DFT results

| formula | space group | case | functional | remark | result |
|---|---|---|---|---|---|
| pristine W(110) | - | reaction Mo(NtBu)2(NMe2)2 → Mo(NtBu)(NMe2)2* + NtBu* (Mo(NtBu)2(NMe2)2 = bis(tert-butylimido)bis(dimethylamido)molybdenum) at a full inhibitor layer of bis(dimethylamino)dimethylsilane (bound by SiMe2(NMe2)2 → SiC4H12N* + C2H6N*; 1.3 per nm²), 1.48 nm² cell | rev-vdW-DF2//r2SCAN+rVV10 | not checked against measurements; from a constrained structure, not a true saddle; the inhibitors move aside, over an unknown barrier | TS energy relative to separated reactants 4.56 eV; activation barrier from the adsorbed state 5.21 eV; ETS(inhibited) − ETS(uninhibited), each at its best site 9.01 eV |
| Ta4N5 | I4/m | N-site Ag, most favorable crystallographically distinct site | PBEsol on r2SCAN geometries | not checked against measurements | dissolution energy of Ag with bulk Ag and N2 as reference states 4.90 eV |
| the aqueous equilibrium [TaF(OH)4(H2O)] + HF ⇌ [TaF2(OH)3(H2O)] + H2O | - | - | PBE0-D3(BJ)/SMD//B3LYP-D4 with no outer waters | not checked against measurements, and ωB97M-V/SMD's mean absolute error on binding constants is 8.1 log units | log10(Keq) at T = 25 °C 8.5 |
| amorphous TiO2 with 4.1 OH per nm² | - | tricarbonyl(trimethylenemethane)ruthenium adsorbed on a full inhibitor layer of acetic acid (bound by AcOH + OH* → C2H3O2* + H2O; 4.1 per nm²), less one molecule per cell,, 1.46 nm² cell | ωB97M-V//r2SCAN+rVV10 | not checked against measurements; one patch of a glass that a learned potential made | molecular E_ads, negative for exothermic adsorption -0.83 eV |
| ZnO | P63mc, hexagonal | interstitial He at the I2 stacking fault on (0001), charge 0 | PBEsol on r2SCAN geometries | not checked against measurements | minimum segregation energy over the fault sites (E_seg < 0 when bound) 0.283 eV; ΔE_seg (most favorable site near the fault, negative = segregation favored) 0.000 eV |
| Zn-O bond-breaking reaction between HF and Zn(OH)(H2O)2-OIn(OH)2(H2O) in water (model cluster for oxides of In, Ga, Zn or Sn, including IGZO and ITO) | - | 3 further explicit waters, etchant at 1 mol/L, a path on which the metal first binds the new group | B3LYP-D4/C-PCM | this method missed its lab check; the metal has fewer neighbors than in many solids, so may react far more easily than its film; the metal may hold too few waters; ωB97M-V's barriers on metals are below measured ones; forms with a further bridge, which can be much lower, were left out | ΔG at 25 °C from the lower to the upper of the two points defining the ωB97M-V barrier 31.6 kJ mol⁻¹ |
| amorphous InGaZnO4 (cooled at 3 K/ps) | - | Zn atom (with a share of the trapped electrons; neighbours O at 2.01, 2.01 and 2.01 Å; nearest metal In at 2.57 Å; 4.3 Å from the defect) at interstitial H (charge -1; as a hydroxyl; nearest metals Ga at 2.4 Å, In at 2.4 Å, Zn at 2.4 Å, In at 2.7 Å and Ga at 3.4 Å) | LAK on r2SCAN geometries | such values missed their lab check; a learned potential made the glass; metals trap two of the electrons, and in HSE06 such forms are almost never as stable as charge +1; includes a lasting rearrangement of the glass | ⁶⁷Zn quadrupolar coupling constant C_Q 8.5 MHz; quadrupolar asymmetry parameter ηQ 0.16 |
| pristine Cu(111) | - | reaction MoCl5 → MoCl4* + Cl*, 0.88 nm² cell, gas at 10 Pa | transition-state theory on rev-vdW-DF2//r2SCAN+rVV10 | this method missed its lab check on sticking probabilities | Arrhenius activation energy of the surface reaction starting from the adsorbed state at 250 °C 0.24 eV; log10 of the surface reaction rate constant relative to the adsorbed state, k in s⁻¹, T = 250 °C 10.4; log10 kr (reverse reaction, kr in s⁻¹) at 250 °C 8.7; base-10 logarithm of the per-site forward rate in s⁻¹ at 250 °C, assuming no reverse reaction 4.1 |
| Pca2₁ HfO2 with 18.8% Ti on the cation sites | - | stress-free, one quasi-random Hf26Ti6O64 cell, uniform polarization reversal with oxygen crossing the cation planes, through Pbcm | r2SCAN+rVV10 | not checked against measurements | energy barrier for polarization reversal 120.3 meV per formula unit; ΔE between final and initial polarization states, E_final − E_initial, with dopants kept on their original sites -1.7 meV per formula unit; Ps = ΔP/2 along the c axis 70.6 μC/cm2 |
| Hf in place of Ga at the 180° domain wall on (21-30) in wurtzite GaN | - | an IDB* with a kink every 2½ cells, whose step moves those kinks, charge +1, one defect per 87 Å² of wall | HSE06 on r2SCAN+rVV10 geometries | not checked against measurements; uncorrected for its images' field, which can attract the wall | domain-wall step barrier through the defect, easier direction 0.798 eV; Ea for the wall step through the defect, harder direction 0.803 eV; maximum cumulative energy rise as the domain wall passes the defect, easier direction 1.252 eV; overall DW propagation barrier across the defect site (harder direction) 1.278 eV |
| bare Ir(111) surface | - | F atom (bonded to Mo; F-Mo 1.84 Å; one of 2 alike) of intact adsorbed MoF6, coverage 0.98 per nm² | PBEsol ΔSCF on r2SCAN+rVV10 geometries | not checked against measurements; partly dissociated, with a bond stretched by over 18% | F 1s core-electron binding energy shift (ΔCEBE) relative to F bound to Mo in an isolated MoF6 molecule once the adsorbate-free substrate's work function is added -3.98 eV |
| elementary step CH3CH2CH3* → CH3CH2CH2* + H* at the Al/Rh-terminated (110) surface of RhAl | - | - | harmonic transition-state theory on r2SCAN+rVV10//rev-vdW-DF2 | the same calculation in rev-vdW-DF2 missed its lab check on barriers | log10 of the rate constant of the forward reaction in s⁻¹ at 200 °C 4.7; log10 of the rate constant of the forward reaction in s⁻¹ at 300 °C 6.0; log10 of the rate constant of the forward reaction in s⁻¹ at 400 °C 6.9; log10 of the reverse rate coefficient in s⁻¹ per surface site at 300 °C, for unit coverages of the reacting species 8.0; common logarithm of the reaction probability per molecule striking the surface from the gas at 300 °C -5.5 |
| C2/m β-Ga2O3 with 5.56% Br-for-O substitution (3.2×10²¹ dopants per cm³) | - | periodic array of neutral dopants, site beside 3 Ga (1 of them tetrahedral), at the undoped r2SCAN lattice, no spin-orbit coupling | LAK on r2SCAN geometries | not checked against measurements; forms that distort the whole host were lower | doping-induced shift of the lowest sublevel of the split valence band edge -0.346 eV; spectral weight carried by the lowest component of the split valence band maximum 15 %; shift caused by doping in the second lowest of the levels split from the top of the valence band 0.231 eV; second-lowest-sublevel spectral weight of the split valence band edge Ev 65 % |
| α-quartz SiO2 | P3221, trigonal | As_Si–V_O complex, net spin 0 μB at charge +1 and 1 μB at charge 0, in a metastable form at charge 0 | hybrid DFT (HSE06) | one vibration describes it poorly; from an extrapolated curve; such values missed their lab check | mean number of phonons emitted (Huang–Rhys factor) on relaxing in charge state 0 from the charge +1 geometry 170 |
| Pt adatom on freestanding h-BN (monolayer) with a four-atom pore, made by removing one N and its three neighbours, with all 6 rim atoms replaced by O | - | at the transition state for passing through | r2SCAN+rVV10 | - | normal distance to the central plane of the 2D layer 0.00 Å; net Bader charge of Pt -0.01 e; Hirshfeld magnetic moment of Pt 0.00 μB; net magnetic moment (spin) 0 μB; nearest-neighbor Pt–O distance 2.57 Å; nearest-neighbor Pt–B distance 2.95 Å |
| Pca2₁ Hf0.75Zr0.25O2 with 6.25% Sc on cation sites, compensated by vacancies on 1.56% of O sites | - | stress-free, one quasi-random Hf23Zr7Sc2O63 cell | DFT (PBEsol) | not checked against measurements | unit-cell edge length a 5.227 Å; cell parameter b 5.025 Å; lattice constant c 5.060 Å |
| Be-doped wurtzite ZnO with Be on 25% of cation sites | - | stress-free, one quasi-random Zn36Be12O48 cell, lowest unconstrained path found for polarization reversal in 48 formula units | DFT (PBEsol) | not checked against measurements | energy barrier for polarization reversal 46.9 meV per formula unit |
| anatase TiO2 supercell of 8 formula units with 2 La and 1 Mo substituting for Ti | - | lowest arrangement found, stress-free, space group P1, the ideal anatase cell's axes a ≤ b | DFT (PBEsol) | the same calculation in PBEsol on the r2SCAN+rVV10 structure missed its lab check; the anatase cell is probably only metastable; the anatase cell is partly reconstructed | optical relative permittivity parallel to a 5.38; optical dielectric constant along the b axis 5.70; optical-frequency dielectric constant for E ∥ c 5.05 |
| LaIrSi-type BaPtAs | - | r2SCAN structure | LAK + Boltzmann transport with a constant mean free path | the same calculation in r2SCAN missed its lab check; without dispersion, so weakly bound layers or chains may lie too far apart; the mean Hall coefficient's sign depends on the scattering that is assumed | normal Hall coefficient at 295 K (low field, negative for n-type conduction) 29.9 ×10⁻¹⁰ m³/C |
| NiSi | Pnma | Ru on Si's site | LAK + defect scattering theory | not checked against measurements | Tr(Δρ0)/(3c) (c → 0) 26.2 μΩ cm per at.% |
| vacancy of Sn beside a vacancy of S in free-standing monolayer 1T-SnS2 | - | - | hybrid DFT (HSE06) | depends on the cell's size; not checked against measurements | formation energy when neutral (from α-Sn and α-S) 4.05 eV; E_f (q = 0, Sn-rich) 3.37 eV; E_f (q = 0, S-rich) 2.69 eV |
| amorphous indium gallium zinc oxide with an atomic ratio of In:Ga:Zn = 1:3:2 | - | O atom (neighbours Ga at 1.87 Å (which has 4 O), Ga at 1.92 Å (3 O), In at 2.09 Å (5 O); 2.3 Å from the defect) at an O vacancy (charge 0; the missing O was bonded to 1 In, 1 Ga and 1 Zn; nearest metals Ga at 1.4 Å, Zn at 1.6 Å, In at 2.4 Å, Ga at 3.1 Å and In at 3.4 Å) | LAK with a full core hole on r2SCAN geometries | such values missed their lab check; a learned potential made the glass | O K-edge NEXAFS onset shift referenced to the same atom without the defect -0.72 eV; O K-edge XAS centroid shift vs. the same atom in the defect-free structure -0.39 eV |
| reaction Si2H5Cl⁺(g) → SiH2Cl(g) + SiH3⁺(g) | - | parent molecule: chlorodisilane | ωB97M-V//ωB97X-D3(BJ) | not checked against measurements | fragmentation energy at 0 K 1.71 eV |
| amorphous HfO2 film surface with an areal OH density of 6.7/nm² | - | tetrakis(dimethylamido)hafnium adsorbed on a full inhibitor layer of benzenethiol (bound by PhSH + OH* → C6H5S* + H2O; 4.2 per nm²), 1.19 nm² cell, gas at 10 Pa | transition-state theory on HSE06-D3(BJ)//r2SCAN+rVV10 | not checked against measurements; one patch of a glass that a learned potential made; with estimated vibrations | log10(equilibrium coverage) of the molecularly adsorbed species at 250 °C, as a fraction of sites and with reactions neglected -8.1 |